Calculations on a Mo-on-Zr substitution (MoZr) in ferroelectric orthorhombic ZrO₂ with r2SCAN meta-GGA yield a Q_Bader(Mo), q = -4 of 0.98 e.
Calculations on Mo in an interstitial position (Moᵢ) in tetragonal BaTiO₃ with r2SCAN meta-GGA (remark: the perfect host is probably unstable at 0 K) yield a Q_Bader(Mo), q = +6 of 2.63 e, a Q_Bader(Mo), q = +5 of 2.40 e, a Q_Bader(Mo), q = +4 of 2.09 e, a Q_Bader(Mo), q = +3 of 1.75 e, a Q_Bader(Mo), q = +2 of 1.46 e and a Q_Bader(Mo), q = +1 of 1.28 e.